PBEsol ΔSCF on r2SCAN geometries run on monoclinic HfO2 [P21/c], P_O, charge -1, on the O site with 3 Hf at 2.04 to 2.14 Å, atom: Hf with 6 O at 2.05 to 2.35 Å and 1 P at 2.38 Å, 2.4 Å from the defect (remark: such values missed their lab check, which had only other elements; the frozen core may make Hf's shifts 10 to 20% too large) finished: core-level Hf 4f binding-energy shift (relative to the perfect crystal) = -0.89 eV